Calculated properties

Compound  Space group  Case  Functional  Remark  Result
In3MgZn2Nb6  I4mm  -  PET-OMat-S (machine-learned potential)  -  V/N 18 Å³/atom
AlInSc4N6  P2/m  neutral vacant nitrogen site (Va_N) (site 2 of 4), 24-atom cell  HSE  -  computed maximum bandgap in the neighbourhood of the Fermi energy 1.054 eV; computed E_gap (HOMO-LUMO) 0.000 eV
In3Al2P5  C2  (100) surface, 9.0 Å film  r²SCAN  -  CBM depth below vacuum 4.5 eV
SnIn6Au2  P-3m1  (10-10)-oriented surface, 8.0 Å film  HSE  -  computed energy gap 0.0 eV
ZnIr3Sc2  P-3m1  -  r2SCAN+SOC  -  electronic density of states near the Fermi level (within about 0.2 eV) 0.300 states/eV per atom
CoAsO4  Imma  tin at the arsenic position (Sn_As), 1 in 4  r²SCAN  -  lattice parameter along the a axis 5.808 Å; length of lattice vector b 5.594 Å; cell length c 8.049 Å; average of the 6 shortest interatomic distances from the doping site 2.074 Å; volumetric strain based on volume per atom 4.567 %
Ir3VTi4  I4/mmm  (1 0 0)-oriented surface, 8.7 Å film  r²SCAN  -  electronic density of states near the Fermi level (within about 0.2 eV) 0.669 states/eV per atom; electron spin polarization in an energy window around EF -37.07 %; maximum atom-resolved spin moment 2.542 μB
HfSbTe  C2/m  neutral Hf vacancy, 30-atom cell  r²SCAN  -  electronic density of states near the Fermi level (within about 0.4 eV) 0.323 states/eV per atom
PbO  I4/m  Cu substituting for Pb, 1 in 12  PET-OMat-S (machine-learned potential)  doubtful: it includes the strain energy of another functional's geometry  energy of substitution 1.6 eV
Ca4Ga2Al  R-3m  (10-11) surface, 8.7 Å film  r²SCAN  -  work function φ 2.8 eV
Au6ZnGa  C2/m  neutral Au vacancy (next to 8 Au, 2 Ga and 2 Zn), 32-atom cell  HSE  doubtful  electronic density of states near the Fermi level (within about 0.4 eV) 0.224 states/eV per atom
Co2TiSc  Fm-3m  (1 1 0)-oriented surface, 6.4 Å film  LDA  -  computed energy gap 0.0 eV
MnRh2Sb  I4/mmm  (100) surface, 8.2 Å film  r²SCAN  -  work function φ 4.4 eV
MoWS3Te  Pm  2D sheet, 1 layer  r2SCAN+D3(BJ)  -  energy of cleavage 0.4 J m⁻²
ZnMnF4  P21/c  (0 1 0)-oriented surface, 9.6 Å film  MACE-MPA-0 (machine-learned potential)  not the ground state  γ_surf 0.5 J m⁻²
La6PtSe5  C2/m  (010) surface, 6.4 Å film  GGA-PBEsol  -  electronic density of states near the Fermi level (within about 0.2 eV) 1.012 states/eV per atom
Pd2Nb10TiTa3  Pmmm  -  PET-MAD-S 1.6 (machine-learned potential)  -  transverse wave speed cT in a polycrystalline solid 2.104 km/s; Debye temperature from elastic wave velocities 271.3 K
TiHfSc4O10  Cm  neutral antisite titanium on the scandium sublattice (Ti_Sc) (site 2 of 4), 48-atom cell, from the pure elements  GGA-PBEsol  -  E_f 2.0 eV
RuLaNAs  P4/nmm  neutral vacant lanthanum site (Va_La), 32-atom cell, from the pure elements  TM  doubtful: it includes the strain energy of another functional's geometry  E_f 5.0 eV
PdMg5  P4/mmm  (1 0 1)-oriented surface, 12.4 Å film  r²SCAN  -  average nearest-neighbour interatomic distance 2.876 Å; z_max − z_min of the slab's atomic positions 11.76 Å; minimum atomic pair distance r_min 2.626 Å
Zn2Hg2MgTe5  R3m  (11-20)-oriented surface, 6.7 Å film  HSE  -  CBM depth below vacuum 3.6 eV
Ag5Pt7  P2/m  (1 0 0)-oriented surface, 5.9 Å film  HSE12s  -  work function φ 5.2 eV
SrHOCl  P63mc  (11-20)-oriented surface, 4.1 Å film  HSE  -  ionization energy 7.3 eV
face-centered tetragonal indium  -  gold at a substitutional site (Au_In), 1 in 32  GGA-PBEsol  -  average of the 12 shortest interatomic distances from the doping site 3.205 Å; volumetric strain based on volume per atom -1.302 %